DFT results

Calculations on an In-vacancy defect near the Al$_{2}$O$_{3}$–In$_{0.5}$Ga$_{0.5}$As(001) (cation-terminated) interface (9.3 Å into the In0.5Ga0.5As from interface 2, the lower cation-terminated (001) face of In0.5Ga0.5As against Al2O3, at a site bonded to 4 As) with HSE06 (remark: one site in one model; a metastable level; the defect moves or rebonds away from this site; this method missed its lab check) yield a transition level above valence band of In0.5Ga0.5As (+3/+2) of 0.41 eV, a transition level below conduction band of In0.5Ga0.5As (+3/+2) of 0.11 eV, a transition level above valence band of amorphous Al2O3 (+3/+2) of 2.28 eV, a transition level below conduction band of amorphous Al2O3 (+3/+2) of 3.16 eV and a transition level above valence band of In0.5Ga0.5As (+1/-1) of 0.47 eV.